DFT results

| compound | case | theory | Si-Cl distance at the transition state (a bond that the reaction forms) [Å] | N-H distance at the transition state (a bond that the reaction forms) [Å] | scissile Cl–H bond length in the transition structure [Å] | scissile Si–N bond length in the transition structure [Å] | lower bound on the imaginary frequency of the transition state [cm^-1] |
|---|---|---|---|---|---|---|---|
| β-Si$_{3}$N$_{4}$(0001) slab covered with 6.0 F/nm² and 6.0 NH/nm² | etch step (*N)2SiF2 + HCl(g) → (*N)SiClF2 + *NH (HCl breaking the Si-N back bond; once the site has reacted with 1 HF; the site also has a dative bond to *NH2), in-plane cell area of 1.50 nm² | r2SCAN+rVV10 | 2.55 | 1.56 | 1.48 | 2.05 | 727 |